Simulation summary

LAK on r²SCAN geometries run on amorphous ternary oxide containing indium and gallium in a mole ratio of 1 to 2, O atom (neighbours Ga at 1.84 Å (which has 4 O), Ga at 1.92 Å (3 O), In at 2.11 Å (5 O); 2.52 Å from the defect) at an O vacancy holding one H (charge -1; as H on metal; the missing O was bonded to 1 In and 2 Ga; nearest metals Ga at 1.8 Å, In at 2.1 Å, Ga at 2.4 Å, In at 3.0 Å and Ga at 3.6 Å) (remark: such values missed their lab check; a learned potential made the glass; it may ionize in a larger cell; metals trap two of the electrons, and in HSE06 such forms are almost never as stable as charge +1) finished: ¹⁷O quadrupolar coupling constant C_Q = 3.88 MHz, asymmetry parameter η of the electric field gradient tensor = 0.09
r2SCAN meta-GGA run on amorphous In-Zn oxide (In:Zn = 1:5), O atom (bonded to 2 In and 2 Zn; 3.11 Å from the defect) at an O vacancy with one H 2.6 Å away (charge +1; as H on metal; the missing O was bonded to 1 In and 3 Zn; the metals nearest to the vacant site are Zn at 2.4 Å, Zn at 2.6 Å, Zn at 2.7 Å, In at 2.9 Å and Zn at 3.1 Å) (remark: such values missed their lab check; a learned potential made the glass; includes a lasting rearrangement of the glass) finished: ¹⁷O quadrupolar coupling constant C_Q = 2.31 MHz, asymmetry parameter η of the electric field gradient tensor = 0.47
r²SCAN with semicore states run on amorphous ternary oxide containing gallium and zinc in a mole ratio of 2 to 1, O atom (bonded to 2 Ga and 2 Zn at 1.81 to 2.31 Å), pristine, quenched model 3 (remark: such values missed their lab check; a learned potential made the glass) finished: ¹⁷O quadrupolar coupling constant C_Q = 3.86 MHz
LAK on r²SCAN geometries run on amorphous In-Ga-Zn-O (In:Ga:Zn = 1:1:4), O atom (bonded to 1 In, 2 Ga and 1 Zn; to 1 In and 2 Ga without the defect; 2.63 Å from the defect) at interstitial H (charge +1; as a hydroxyl; nearest metals Zn at 2.4 Å, Ga at 2.4 Å, Zn at 2.6 Å, In at 2.7 Å and Ga at 2.8 Å) (remark: such values missed their lab check; a learned potential made the glass; includes a lasting rearrangement of the glass) finished: ¹⁷O quadrupolar coupling constant C_Q = 3.76 MHz
r2SCAN meta-GGA run on amorphous In-Ga-Zn oxide (In:Ga:Zn = 10:1:1), O atom (bonded to 3 In and 1 Ga; 3.13 Å from the defect) at interstitial H (charge -1; as H on metal; nearest metals In at 1.9 Å, In at 2.2 Å, Ga at 2.9 Å, Zn at 2.9 Å and In at 3.1 Å) (remark: such values missed their lab check; a learned potential made the glass; usually not the lowest form at this charge) finished: ¹⁷O quadrupolar coupling constant C_Q = -3.75 MHz, asymmetry parameter η of the electric field gradient tensor = 0.70
LAK on r²SCAN geometries run on amorphous In-Ga-Zn-O (In:Ga:Zn = 2:1:2), O atom (bonded to 2 In and 2 Zn at 1.96 to 2.15 Å), pristine, quenched model 7 (remark: such values missed their lab check; a learned potential made the glass) finished: ¹⁷O quadrupolar coupling constant C_Q = -1.62 MHz
r2SCAN meta-GGA run on amorphous In-Ga-Zn-O (In:Ga:Zn = 4:1:1), O atom (bonded to 2 In and 1 Ga; 2.70 Å from the defect) at an O vacancy with one H 2.5 Å away (charge -1; as H on metal; the missing O was bonded to 4 In; the metals nearest to the vacant site are In at 1.9 Å, In at 2.0 Å, In at 2.0 Å, In at 2.4 Å and In at 3.7 Å) (remark: such values missed their lab check; a learned potential made the glass; the structure isn't a minimum in HSE06; it may ionize in a larger cell; metals trap two of the electrons, and in HSE06 such forms are almost never as stable as charge +1; includes a lasting rearrangement of the glass) finished: ¹⁷O quadrupolar coupling constant C_Q = 6.17 MHz, asymmetry parameter η of the electric field gradient tensor = 0.24
LAK on r²SCAN geometries run on amorphous ternary oxide containing indium and zinc in a mole ratio of 2 to 1, O atom (bonded to 4 In at 2.15 to 2.37 Å), pristine, quenched model 4 (remark: such values missed their lab check; a learned potential made the glass) finished: ¹⁷O quadrupolar coupling constant C_Q = 3.43 MHz
r2SCAN meta-GGA run on amorphous ternary oxide containing gallium and zinc in a mole ratio of 5 to 1, O atom (bonded to 2 Ga and 1 Zn; 2.66 Å from the defect) at an O vacancy holding one H (charge -1; as H on metal; the missing O was bonded to 2 Ga and 1 Zn; nearest metals Ga at 1.6 Å, Ga at 1.6 Å, Zn at 2.3 Å, Ga at 2.9 Å and Ga at 3.1 Å) (remark: such values missed their lab check; a learned potential made the glass; metals trap two of the electrons) finished: ¹⁷O quadrupolar coupling constant C_Q = 5.70 MHz, asymmetry parameter η of the electric field gradient tensor = 0.57
r²SCAN with semicore states run on amorphous In-Ga-Zn-O (In:Ga:Zn = 5:1:6), O atom (bonded to 1 In, 1 Ga and 2 Zn at 1.84 to 2.11 Å), pristine, quenched model 5 (remark: such values missed their lab check; a learned potential made the glass) finished: ¹⁷O quadrupolar coupling constant C_Q = 2.51 MHz
HSE06 on r²SCAN geometries run on amorphous In-Ga oxide (In:Ga = 1:1), O atom (bonded to 2 In and 1 Ga; 3.99 Å from the defect) at an O vacancy (charge +2; the missing O was bonded to 2 In and 2 Ga; nearest metals Ga at 2.0 Å, Ga at 2.1 Å, In at 2.4 Å, In at 2.5 Å and Ga at 3.2 Å) (remark: such values missed their lab check; a learned potential made the glass) finished: ¹⁷O quadrupolar coupling constant C_Q = 4.42 MHz
HSE06 on r²SCAN geometries run on amorphous ternary oxide containing indium and gallium in a mole ratio of 3 to 1, O atom (bonded to 3 In and 1 Ga; 3.09 Å from the defect) at an O vacancy (charge 0; the missing O was bonded to 2 In and 2 Ga; nearest metals Ga at 1.7 Å, In at 2.3 Å, Ga at 2.4 Å, In at 2.5 Å and Ga at 3.5 Å) (remark: such values missed their lab check; a learned potential made the glass; the structure isn't a minimum in HSE06; it may ionize in a larger cell) finished: ¹⁷O quadrupolar coupling constant C_Q = 3.02 MHz
HSE06 on r²SCAN geometries run on amorphous In-Ga-Zn-O (In:Ga:Zn = 3:2:1), O atom (bonded to 4 In; 3.33 Å from the defect) at interstitial H (charge +1; as a hydroxyl; nearest metals In at 2.5 Å, In at 2.5 Å, In at 2.6 Å, In at 3.1 Å and Ga at 3.3 Å) (remark: such values missed their lab check; a learned potential made the glass) finished: ¹⁷O quadrupolar coupling constant C_Q = -1.91 MHz
LAK on r²SCAN geometries run on amorphous ternary oxide containing indium and zinc in a mole ratio of 5 to 1, O atom (bonded to 2 In and 1 Zn; 1.64 Å from the defect) at interstitial H (charge +1; as a hydroxyl; nearest metals In at 2.5 Å, In at 2.6 Å, In at 2.7 Å, In at 2.8 Å and Zn at 2.9 Å) (remark: such values missed their lab check; a learned potential made the glass; the sign means little, as η is near 1) finished: ¹⁷O quadrupolar coupling constant C_Q = 2.92 MHz
r²SCAN with semicore states run on amorphous In-Ga-Zn oxide (In:Ga:Zn = 2:1:3), O atom (bonded to 2 In, 1 Ga and 1 Zn at 1.89 to 2.30 Å), defect-free, quenched sample 6 (remark: such values missed their lab check; a learned potential made the glass) finished: ¹⁷O quadrupolar coupling constant C_Q = -2.00 MHz
r2SCAN meta-GGA run on amorphous ternary oxide containing indium and gallium in a mole ratio of 2 to 1, O atom (bonded to 2 In and 1 Ga; 3.17 Å from the defect) at interstitial H (charge +1; as a hydroxyl; nearest metals In at 2.6 Å, In at 2.6 Å, In at 2.8 Å, Ga at 2.8 Å and Ga at 3.0 Å) (remark: such values missed their lab check; a learned potential made the glass) finished: ¹⁷O quadrupolar coupling constant C_Q = 5.41 MHz, asymmetry parameter η of the electric field gradient tensor = 0.89